First-principles data

r2SCAN+rVV10 run on dithallium pentasulfide (Tl2S5) (space group P212121) finished: average atomic basin volume of thallium from Bader analysis = 28.9 Å³, average atomic basin volume of sulfur from Bader analysis = 24.4 Å³